[r²SCAN] cubic Al3InAs4 (P-43m), S-on-As substitution (SAs), alloy with an ordered atomic arrangement: distance from the S atom to its nearest neighbour, Al (charge -1) = 2.28 Å, displacement of the S atom from the lattice site (charge -1) = 0.61 Å